Calculated properties

- SrTiSi2O7 in Cmcm, +0.75% uniaxial strain along [001]: HISS computed bandgap 6.86 eV
- TiPt2Ge3 in Pm: r²SCAN+SOC computed bandgap 0.00 eV
- CsAsTe2 in R3m: r2SCAN computed bandgap 0.95 eV
- TiNb5W2Al4 in I4mm, tetragonal, under +3.6% shear between [110] and [001]: AM05 computed bandgap 0.00 eV
- Ba2Mg3CdSb4 in C222, orthorhombic: r2SCAN computed bandgap 0.50 eV
- MnO in Cmc21, -3% biaxial strain in the (001) plane: r²SCAN0 computed bandgap 3.03 eV; vs experiment: unstrained MnO (Fm-3m): band gap 3.7 eV
- CdGa2SiO6 in P-3m1: r²SCAN+D3(BJ) computed bandgap 1.11 eV
- CrMo3Ru2 in R-3m, rhombohedral, biaxially strained by -2.4% in the (11-20) plane: HISS computed bandgap 0.00 eV
- In3Ga2P4Sb in Cm, monoclinic, under +1.5% shear between [100] and [010]: r²SCANh computed bandgap 1.33 eV
- Ga6AlAsSb6 in Imm2, orthorhombic: HISS+SOC computed bandgap 1.14 eV
- Sc4Ga5Si3 in Cm, monoclinic: AM05 computed bandgap 0.00 eV
- Ta5V in Cmmm, orthorhombic, biaxially strained by +2.25% in the (010) plane: HSE06 computed bandgap 0.00 eV
- ordered AlP0.5As0.5 in P3m1, trigonal, biaxially strained by +2.4% in the (0001) plane: r2SCAN computed bandgap 2.02 eV
- ordered Sn0.375Ge0.625 in Amm2, orthorhombic: HSE06 computed bandgap 0.00 eV
- BaSnF6 in R-3m, +2% uniaxial strain along [11-20]: HSE06 computed bandgap 7.61 eV
- LiCuSc2Se4 in I-42m, tetragonal: r²SCAN0 computed bandgap 3.50 eV